First-principles data

Mg6In5 (Cmmm, No. 65) by r2SCAN → states at the Fermi level 0.39 per eV per atom